DFT results

Rb2Tl3InCl6 (space group C2/m) was studied in r2SCAN+rVV10, where its Rb 4p orbital occupancy per atom equals 6.0, its mean energy of the filled rubidium 4p states measured from the valence band edge equals -10.05 eV, its Tl 6s orbital occupancy per atom equals 1.9, its mean energy of the filled thallium 6s states measured from the valence band edge equals -3.90 eV, its Tl 6p orbital occupancy per atom equals 0.7 and its In 5s orbital occupancy per atom equals 1.9.